Computed values

With DFT-PBEsol, we obtain for As1 Ca2 Cu8 Sb3 (space group Amm2) a N(E) within ~0.4 eV of EF of 0.267 states/eV per atom and a ΔE_mix vs. P42/mnm CaCu4Sb2 and P42/mnm CaCu4As2 of 5.475 meV atom⁻¹. With DFT-HSE06, we obtain for a neutral P vacancy (next to 3 Ru and 6 Y) in YRuP (space group P-62m) (27-atom cell) a N(E) within ~0.4 eV of EF of 0.340 states/eV per atom.